DFT results

| crystal | space group | case | method | remark | result |
|---|---|---|---|---|---|
| monoclinic HfO2 | P21/c | interstitial Mo, net spin 2 μB at charge +4 and 1 μB at charge +3 | HSE06 | the spin is unsure; an unsure charge correction; the host also self-traps holes; such values missed their lab check | full width at half maximum of the emission band at 0 K for hole capture at charge +3 0.49 eV |
| the gas-phase abstraction MoF6 + CH3 → MoF5 + CH3F | - | - | r²SCAN-D4//ωB97X-D3(BJ) | the same calculation in ωB97M-V missed its lab check on activation energies | ΔH‡(298 K) relative to separated reactants on the doublet surface -2.3 kJ mol⁻¹ |